Computed values

Task: estimate the r2SCAN meta-GGA result for a S-on-O substitution paired with a S-on-O substitution (S_O–S_O) in m-hafnium oxide (defect charge 0, O site with CN = 3, host d(O–Hf) = 2.04–2.14 Å).
Answer: QTAIM charge of a single O atom 4.0 Å away from the defect centre -1.35 e, QTAIM charge of a single O atom 4.1 Å away from the defect centre -1.35 e, QTAIM charge of a single Hf atom 4.7 Å away from the defect centre 2.65 e and QTAIM charge of a single O atom 5.8 Å away from the defect centre -1.34 e